Simulation summary

interstitial H near the interface of SiO2 on the polar faces of Al0.25Ga0.75N (1.5 Å into the amorphous SiO2 from interface 1, the metal face, (0001), of Al0.25Ga0.75N against SiO2, bonded to 1 O at charge +1, bonded to 1 Ga at charge -1) was studied in HISS (remark: one site in one model; a metastable level in HSE06; the H stays a proton, with its electrons on the stack's own atoms; the same calculation in HSE06 missed its lab check), where its defect transition level (+1/0) above E_V of Al₀.₂₅Ga₀.₇₅N equals 3.87 eV and its defect transition level (0/-1) above E_V of Al₀.₂₅Ga₀.₇₅N equals 2.06 eV.

an N dangling bond (backed by two Si) with added F near the interface of Si₃N₄ on the polar faces of Al₀.₂₅Ga₀.₇₅N (amorphous Si₃N₄ on Al₀.₂₅Ga₀.₇₅N(000-1) (N face), interface no. 2, 1.8 Å from the interface into the Si₃N₄) was studied in TASK (remark: one site in one model; one charge is only metastable; a lower structure may be missing; a nearby site is lower; a lower state of another sort isn't counted; the same calculation in HSE06 missed its lab check), where its defect transition level (0/-1) above E_V of Al₀.₂₅Ga₀.₇₅N equals 3.84 eV.

an O vacancy with added H near the interface of Al2O3 on Al0.25Ga0.75N(0001) (0.8 Å into the amorphous Al2O3 from interface 1, the Ga face, (0001), of Al0.25Ga0.75N against Al2O3) was studied in HSE (remark: one site in one model; a metastable level; the passivant doesn't stay bonded at the defect; this method missed its lab check), where its defect transition level (+2/+1) above E_V of Al₀.₂₅Ga₀.₇₅N equals 0.62 eV.